[DFT-r2SCAN] tetragonal Ge3O4 (P4_2/mbc, No. 135), self-localized hole: energy gain of the trapped state over the delocalized state = 0.22 eV, Et − Ev = 1.01 eV, structural distortion energy ΔE_dist = 0.79 eV
[DFT-HSE06] ZB InP, C-Zn pair (C(P)–Zn(In)) (remark: C_P–Zn_In(+2) can rearrange into a lower defect; the host may rearrange around C_P–Zn_In(+2); shallow levels aren't counted): q_max (most positive stable charge) = 2 e
[DFT-r2SCAN] (10-11)-oriented trigonal Cu2Pt3Pd surface (P-3m1, No. 164), top layer 3 Pt, then PdCu2 and, on the other side, top layer PdCu2, then 3 Pt: surface energy averaged over both terminations = 2.04 J m⁻², average isotropic surface stress (positive = tensile) = 1.5 N/m
[r2SCAN+rVV10 with HSE06 band edges] Cd4SeS3 (Pmn21), Se on Cd's site, site 4b at 0.24 0.66 0.98 (remark: further charges may be stable): (+2/+1) thermodynamic transition level above the valence band edge = 0.30 eV, (+2/+1) thermodynamic transition level below the conduction band edge = 1.75 eV, (+1/0) thermodynamic transition level above the valence band edge = 0.68 eV, (+1/0) thermodynamic transition level below the conduction band edge = 1.37 eV, (0/-2) thermodynamic transition level above the valence band edge = 1.81 eV, (0/-2) thermodynamic transition level below the conduction band edge = 0.23 eV
[DFT-r2SCAN] SmAgAs2 (P4/nmm): enthalpy of formation = -0.89 eV per atom
[DFT-HSE06] akimotoite (MgSiO3) (R-3, No. 148), H interstitial (H(i)): (+1/-1) thermodynamic transition level above the valence band edge = 5.93 eV, (+1/-1) thermodynamic transition level below the conduction band edge = 2.21 eV
[r2SCAN with HSE06 band edges] Ga8SbAs7 (F-43m), As on Ga's site, site 16e at 0.13 0.13 0.13, in the growth that favours it most (remark: further charges may be stable): formation energy (EF = Eg/2) = 1.95 eV
[DFT-r2SCAN] Gd0.5Er0.5VO4 (I4_1/amd, No. 141), statistically disordered mixed crystal: mean nearest-neighbor Gd–O bond distance = 2.39 angstrom, mean nearest-neighbor Er–O bond distance = 2.35 angstrom